diamond cubic Sn / DFT (PBEsol) / energy relative to the β-Sn phase 31.02 meV atom⁻¹